DFT results

When the (11-20) face of BaZrPd2Sb2 [P-3m1] (film thickness 9.1 Å) is calculated with r2SCAN+SOC, the ionization potential is 3.56 eV.

When an Al dopant on a Ge site (next to 3 Ir and 6 Mg) in MgIrGe [P-62m] (1/9 substitution) is calculated with r2SCAN meta-GGA, the N(E) within ~0.4 eV of EF is 0.314 states/eV per atom.

When the (001) face of Ti5VRh6 [Immm] (film thickness 12.1 Å) is calculated with HISS (remark: doubtful: it includes the strain energy of another functional's geometry), the surface energy σ is 2.50 J/m2.

We ran HSEsol on an Au dopant on a Ru site (site 5 of 5) in RuIr [Cm] (1/15 substitution) and found that its N(E) within ~0.4 eV of EF is 0.755 states/eV per atom.

When an As dopant on a Te site (3-fold site) in AgTe3I [Pmna] (1/24 substitution) is calculated with DFT (PBEsol), the theoretical largest gap near EF is 0.610 eV and the theoretical HOMO-LUMO energy gap ΔEHL is 0.000 eV.

When Zr2AsN [P4/mmm] is calculated with PET-OMat-S (machine-learned potential), the C44 is 58.32 GPa, the Poisson's ratio (Voigt–Reuss–Hill average) is 0.275, the polycrystalline P-wave velocity is 6.395 km/s, the transverse elastic wave velocity in the polycrystal is 3.564 km/s and the Debye temperature from elastic constants is 463.0 K.

When LaCoPb2Si [Fmm2] is calculated with r2SCAN meta-GGA, the volume is 23.0 Å3/atom.

When the (10-10) face of ScZn2 [P6_3/mmc] (film thickness 13.5 Å) is calculated with r2SCAN+rVV10, the surface energy σ is 1.56 J/m2.

When NiZnGa [P42/mmc] is calculated with DFT (PBEsol), the N(E) within ~0.4 eV of EF is 0.377 states/eV per atom, the GH is 56.35 GPa, the aggregate Young's modulus Y (VRH) is 146.2 GPa, the C11 is 222.5 GPa, the C12 is 28.40 GPa and the C13 is 86.21 GPa.

We ran HSE06 hybrid DFT on the (11-20) surface of KLi2AcBi2 [P-3m1] (7.3 Å film) and found that its average nearest-neighbor distance is 3.007 Å, its film thickness (nucleus to nucleus) is 6.196 Å and its shortest nearest-neighbor distance is 2.698 Å.

When an Al dopant on a Ga site in V5Ga2Si [I4/mcm] (25% Al substitution) is calculated with DFT (PBEsol), the N(E) within ~0.4 eV of EF is 0.622 states/eV per atom.

We ran WC on pyrite-type ZnO2 (remark: doubtful: the pseudopotential, basis or grid may have caused an error) and found that its GH is 79.37 GPa, its aggregate Young's modulus Y (VRH) is 207.1 GPa, its C11 is 280.2 GPa, its C12 is 124.5 GPa and its C44 is 80.40 GPa.

When a Cr dopant on a Ti site in TiAlN [I-4m2] (1/10 substitution) is calculated with DFT-LDA (remark: doubtful: it includes the strain energy of another functional's geometry), the energy of substitution is 1.55 eV.

We ran HSE06 hybrid DFT on a Si dopant on an O site in BaWO4 [C2/c] (1/16 substitution) and found that its energy of substitution is 7.41 eV.

When Pd5Si [Cmcm] is calculated with TM, the N(E) within ~0.4 eV of EF is 0.702 states/eV per atom.

We ran N12 on Y8Ni [P-62m] and found that its N(E) within ~0.4 eV of EF is 1.227 states/eV per atom.

When a (010) film of MgSiPAs (about 8 Å thick ({110} on the underlying tetragonal axes), with Sb for the outermost As) is calculated with HSE06 hybrid DFT, the theoretical direct band gap is 1.424 eV.

When the (010) face of MgNi5 [Cmmm] (film thickness 10.7 Å) is calculated with WC (remark: doubtful: it includes the strain energy of another functional's geometry), the surface energy σ is 3.01 J/m2.

We ran HSE06 hybrid DFT on the (110) face of Zr4AgZn [P4/mmm] (film thickness 9.2 Å) (remark: doubtful: it includes the strain energy of another functional's geometry) and found that its surface energy σ is 1.83 J/m2.

We ran r2SCAN meta-GGA on a Sr dopant on a Ba site (site 2 of 2) in Ba2MnO3 [C2/c] (1/8 substitution) (remark: not the ground state) and found that its M_tot per cell is 20 μ_B and its maximum site-projected spin moment is 4.020 μ_B.

We ran HISS on a Zr dopant on a Ta site in TaNbMo2 [P4/mmm] (1/8 substitution) and found that its N(E) within ~0.4 eV of EF is 0.660 states/eV per atom.

When the (110) face of V3SiC [Cmcm] (film thickness 5.8 Å) is calculated with r2SCAN meta-GGA, the surface energy σ is 3.00 J/m2.

We ran SevenNet-0 (machine-learned potential) on a neutral Zn-site vacancy (site 3 of 4) in CdZn2Se2Te [Cm] (36-atom supercell, elemental reference states) and found that its defect formation energy is 1.87 eV.

We ran PET-OMat-S (machine-learned potential) on Ba3SrCa2 [P4/mmm] and found that its C44 is 11.35 GPa and its Poisson's ratio (Voigt–Reuss–Hill average) is 0.274.